* Mg5Zn3S6SeTe in #8: PBE electron effective mass 0.20 m₀
* Mg2SnZnO4 in I4mm, (110) surface, 4.3 Å film: PBEsol average nearest-neighbor distance ⟨dNN⟩ 2.000 Å, slab thickness between the outermost nuclei 2.669 Å, closest atom–atom distance 1.927 Å
* HfNi4As2 (0 0 1) surface in #136, t_film = 7.5 Å: PBE computed band-gap energy 0.00 eV
* TaSe2 in P63/mmc, sheet, 1 layer: PBE+D3(BJ) energy of cleavage 0.55 J m-2
* D03 Fe3Ga: r²SCAN magnetic moment per atom 1.81 μB/atom
* hexagonal diamond Si in P63/mmc, (0001) surface, 12.7 Å film, hydrogen-capped: PBEsol ionisation energy 4.41 eV
* ordered Mg0.5Zn0.5O in #166, neutral magnesium monovacancy (VMg), in-plane biaxial strain of -1.6%, (0001) orientation (pseudocubic {111}), 28-atom simulation cell: PBE (remark: doubtful: the moment doesn't fit the electron count, so bands are partly filled on this k-mesh) total spin moment per cell 1.083 μB, highest spin magnetic moment among all atomic sites 0.099 μB
* wurtzite InSb (11-20) surface, t_film = 6.9 Å: WC (remark: doubtful: it includes the strain energy of another functional's geometry) E_surf 0.43 J m-2
* IrCo in R-3m, (11-20) surface, 8.0 Å film: SevenNet-l3i5 (machine-learned potential) (remark: not the ground state) E_surf 3.21 J m-2
* Al2PAs in R3m, (11-20) surface, 7.9 Å film: PBEsol ionisation energy 5.57 eV
* Zn2SeTe in P3m1: PBEsol bulk modulus B0 56 GPa
* Mg2SnGeN4 in #7: PBEsol harmonic average of the effective mass of holes over crystal directions 0.514 m₀, G_Hill 70.22 GPa, Hill Young's modulus EH 180.3 GPa, polycrystalline Poisson's ratio ν (Hill average) 0.284, vL (polycrystal) 6.974 km/s, transverse acoustic velocity vT in polycrystalline form 3.833 km/s
* B20 RuSi (0 0 1) surface, t_film = 9.4 Å: SCAN WF 4.64 eV
* Zn3Si2GeN6 in #157: PET-MAD-S 1.6+D3(BJ) (machine-learned potential) E_form -0.57 eV per atom
* MgTa2O6 (0 0 1) surface in #136, t_film = 18.4 Å: PBE ionisation energy 7.52 eV
* fluorite-type CoSi2 in Fm-3m, (110) surface, 5.6 Å film: PBEsol E_surf 1.96 J m-2